amorphous-phase InGaZnO4, Ga atom (bonded to 4 O; 3.67 Å from the defect) at interstitial H (charge -1; as H on metal; nearest metals Zn at 1.7 Å, Zn at 1.8 Å, Ga at 3.0 Å, Ga at 3.0 Å and Zn at 3.2 Å) by DFT (r2SCAN) (remark: not checked against measurements; a learned potential made the glass; usually not the lowest form at this charge; without the cell's charged background, about 0.2 eV higher per unit of positive charge; with the core hole its sign may differ) → Ga 1s binding energy shift without final-state effects, relative to the Ga average in the defect-free film 0.06 eV, initial-state ΔBE(Ga 1s) vs. the same atom without the defect -0.01 eV
amorphous SiO2 with 4.1 OH per nm², reaction O-[C6H15Si]* + MoCl5 → O-MoCl4* + [C6H15Si]Cl at a full inhibitor layer of butyl(dimethylamino)dimethylsilane (bound by SiMe2(nBu)(NMe2) + H* → SiC6H15* + C2H7N; 2.1 per nm²), 1.45 nm² cell, gas at 10 Pa by transition-state theory on HSE06-D3(BJ)//r2SCAN+rVV10 (remark: not checked against measurements; an unconfirmed saddle; one patch of a glass that a learned potential made; the slab has a lower form; with estimated vibrations) → log10(k/s⁻¹) from the adsorbed state at 400 °C -6.5
third transition state in the aqueous cleavage of the Zr-O bond of ZrF3-OZr(OH)3 (a cluster model of ZrO2) by HF with H3O⁺, 3 further explicit waters, etchant at 1 mol/L, its parts already together, a path on which the metal first binds the new group; at this point: Zr-O breaks by ωB97M-V/SMD//B3LYP-D4 → WBI of the Zr–O bond to the leaving group 0.06, partial charge on the central Zr from IAO population analysis 1.95 e, IAO atomic charge on the departing O atom -0.69 e
SiH4 on clean monoclinic HfO2(001), molecularly adsorbed at 0.95 per nm² by RPA+rSE@PBEsol//r2SCAN+rVV10 (remark: not checked against measurements; the surface is metastable, as it has a lower form; at best metastable, as a reacted form is lower in r2SCAN+rVV10; a bond of the surface opens) → adsorption energy (negative if bound) -1.49 eV
elementary step MoHF4* + H* → MoF4* + H2* on Mo(110) by r2SCAN+rVV10//rev-vdW-DF2 (remark: this method puts whole depositions too far uphill) → reaction energy for separately adsorbed reactants and products 0.49 eV
NbAs (I41md, No. 109), unsupported (001) film with a thickness of 1.18 nm, made, 8 atomic layers thick, inequivalent surfaces, Nb-terminated top covered by an ordered fluorine overlayer at 8.3 atoms nm⁻², T = 300 K, current ∥ the more conductive in-plane ⟨100⟩ axis by RPBE on rescaled r2SCAN geometries (remark: not checked against measurements) → ballistic Landauer conductance per width 7.62 G₀/nm, area-specific ballistic conductance G_bal/A 0.497 ×10¹⁵ S/m², area-normalized ballistic conductance relative to bulk 9.29, σ/σ_bulk in the constant relaxation time approximation with τ = τ_bulk 7.68, ballistic conductance relative to the clean film along the same crystal direction 1.60
single gas-phase pair of neutral Ca and Bi atoms, zero of energy at infinitely separated atoms, lowest electronic state obtained by scalar-relativistic PBE0 (remark: not checked against measurements) → interatomic potential at 0.3 Å 9452.9 eV, interatomic potential at 0.35 Å 6364.6 eV, interatomic potential at 0.4 Å 4393.8 eV, interatomic potential at 0.45 Å 3120.1 eV, interatomic potential at 0.5 Å 2284.1 eV, interatomic potential at 0.6 Å 1301.4 eV
vacant O site near the boundary between non-crystalline HfO2 and non-crystalline InGa3Zn2O8, a-InGa3Zn2O8 side, 6.3 Å from interface 2, local coordination 3 Ga + 1 Zn by DFT (r2SCAN) (remark: one site in one model; one charge is only metastable; the glass itself may hold the carrier; a nearby site is lower; a lower state of another sort isn't counted; a lower structure may be missing; the same calculation in HSE06 missed its lab check) → (+2/+1) charge transition level above the a-InGa3Zn2O8 VBM 1.80 eV